Compound & Space group & Method & Remark & Energy relative to the composition-weighted average of NbB$_{2}$ and NbC$_{2}$ in their P63/mmc forms [meV atom⁻¹] \\
\hline
Nb$_{4}$BC$_{7}$ & P-6m2, No. 187 & HSE06 & doubtful: the cell and its end members may not have kept one structure & -69.61 \\